Calculated properties

Formula  System  Functional  Remark  Segregation energy from a substitutional site in bulk Ru (negative if bound) [eV]
hcp-Ru STGB (11-24)[1-100] with In solute  substitutional at the most open Ru site, one solute per 0.65 nm²  DFT (r2SCAN)  this method missed its lab check  -1.31